Computed values

DFT-LDA predicts that a 2D slab of Al<sub>2</sub>Mg<sub>2</sub>S<sub>2</sub>Se<sub>3</sub> has an E<sub>vac</sub> − E<sub>CBM</sub> of 3.30 eV.